DFT results

crystal; method; remark; segregation energy from its most stable site in bulk Ir (negative if bound) [eV]
Cl diffusion in the Σ9 symmetric tilt grain boundary of fcc Ir with (221) boundary plane and [1-10] tilt axis; RPBE; the same calculation in r2SCAN missed its lab check; -1.60